Computed values

## Ti3HfC2N2 (space group R3m, No. 160), (11-20)-oriented surface, film 6.1 angstroms in thickness
MACE-MPA-0 (machine-learned potential) results
surface formation energy: 2.89 J/m^2